DFT results

We ran GGA-PBEsol on Pd$_5$Zn$_6$ (C2/m, #12) and found that its density of states within about 0.4 eV of the Fermi energy is 0.312 states/eV per atom.

When the (001) surface of Co2Ni (I41/amd) (10.3 Å film) is calculated with GGA-PBEsol, the density of states within about 0.2 eV of the Fermi energy is 1.162 states/eV per atom and the maximum spin magnetic moment on a single atom is 1.910 μ_B.

We ran sX-LDA on Cd$_2$ZnS$_2$Te (Imm2, #44) and found that its theoretical E$_g$ (direct) is 1.029 eV.

We ran DFT-LDA on a neutral vacant Na site ($\mathrm{Va_{Na}}$) in Na$_2$Li$_2$HfO$_4$ (C2/m, #12) (supercell size: 27 atoms, reference: pure elements) (remark: doubtful: it includes the strain energy of another functional's geometry) and found that its E$_{form}$ is 4.10 eV.